Computed values

| Crystal | Space group | Theory | Result | observed |
|---|---|---|---|---|
| Ti4H5 | R-3m | DFT (r2SCAN) | mass per unit volume 4.09 g/cm³; cohesion energy 3.80 eV/atom; Fermi-level density of states 0.534 per eV per atom | - |
| Rb2NaAlBr6 | Fm-3m, cubic | hybrid DFT (HSE06) | total magnetic moment per atom 0.0 μ_B/atom | - |
| Cu2SnS4 | R-3m, rhombohedral | DFT-PBE | E_f -0.3 eV/atom | - |
| Bi2HgF8 | R-3m | DFT-PBEsol | total magnetic moment per atom 0.0 μ_B/atom | - |
| Ca2WPN5 | Pmc21 | DFT (r2SCAN) | E_f -1.0 eV/atom | - |
| CaZrSiO5 | C2/c | hybrid DFT (HSE06) | calculated minimum vertical gap between the valence and conduction bands 6.29 eV | - |
| Cu7O6 | R-3m, rhombohedral | DFT (r2SCAN) | V/N 13 Å3/atom | - |
| boron oxide | P2, monoclinic | DFT (r2SCAN) | mass per unit volume 1.91 g/cm³; energy relative to the most stable decomposition products 27 meV per atom; cohesion energy 6.70 eV/atom | B2O3 (amorphous): density 1.84 g/cm³ (commercial glass, from specific gravity); B2O3 (phase not stated): cohesive energy 748.81 kcal/mol (single crystal, 0 K) |
| NiMnO2 | R-3m, rhombohedral | r²SCAN+U | FM stabilisation energy with both spin configurations on a common structure -97.3 meV per magnetic atom; change in E_AFM − EFM per 1% volume expansion 3.53 meV per magnetic atom; volume expansion with ferromagnetically aligned spins relative to antiferromagnetically aligned spins 1.46 %; local moment size ratio mFM/m_AFM 1.02; −Δ(EFM − E_AFM)/(EFM − E_AFM) for a 1% volume increase 3.6 %; stabilisation energy of antiparallel over parallel spin order on the same fixed structure 97 meV per magnetic atom | - |
| ordered BeIn0.75Al1.25S4 | R-3m, rhombohedral | DD-RSH-CAM with spin-orbit coupling | calculated DD-RSH-CAM direct–fundamental gap difference Eg,dir − Eg 0.04 eV | - |
| calcium scandate | Cmcm, orthorhombic | DFT (r2SCAN) | calculated bandgap energy 3.3 eV | - |
| NaPt2As2 | P21/m | DFT (r2SCAN) | total magnetic moment per atom 0.0 μ_B/atom | - |